{"formula": "GaNb3N", "sg": "Cmcm", "xc": "r2SCAN meta-GGA", "energy of formation [eV/atom]": -0.81}
{"formula": "ZrSrN2", "sg": "I-42d", "case": "under an applied pressure of 1.5 GPa", "xc": "HSE06 hybrid DFT", "volume [Å³/atom]": 17.4}
{"formula": "Pb3SiO5", "sg": "I4/mcm", "xc": "MACE-MPA-0 (machine-learned potential)", "lowest optical phonon at the zone centre (negative if imaginary) [cm⁻¹]": -153.9}
{"formula": "Al3GaIn3Sb7", "sg": "R3m", "xc": "PET-OMAD-S+D3(BJ) (machine-learned potential)", "shear modulus (Hill average) [GPa]": 23.91, "Young's modulus (Hill average) [GPa]": 62.00, "elastic constant C11 [GPa]": 87.37, "elastic constant C12 [GPa]": 33.77, "elastic constant C13 [GPa]": 29.95, "elastic constant C33 [GPa]": 94.78}
{"formula": "Cu4RhTa", "sg": "F-43m", "xc": "SevenNet-l3i5 (machine-learned potential)", "shear modulus (Hill average) [GPa]": 46.52, "Young's modulus (Hill average) [GPa]": 130.1, "elastic constant C11 [GPa]": 293.2, "elastic constant C12 [GPa]": 173.0, "elastic constant C44 [GPa]": 39.17, "Poisson's ratio (Hill average)": 0.398}
{"formula": "MoTaSi3C5", "sg": "P3m1", "xc": "HSE06 hybrid DFT", "remark": "doubtful: it includes the strain energy of another functional's geometry", "energy of formation [eV/atom]": 0.03}
{"formula": "C4H6Cl10Sn4", "sg": "P-1", "xc": "PET-MAD-S 1.6+D3(BJ) (machine-learned potential)", "lowest optical phonon at the zone centre (negative if imaginary) [cm⁻¹]": 33.72}
{"formula": "In4Au2LuY", "sg": "Amm2", "case": "using the YLuNi2In4 cell parameters", "xc": "HSE06 hybrid DFT", "density of states within about 0.2 eV of the Fermi level [states/eV per atom]": 0.291}